Computed values

1T-TaTe2 (P-3m1) by rev-vdW-DF2 -> magnetic moment per atom 0.00 μB/atom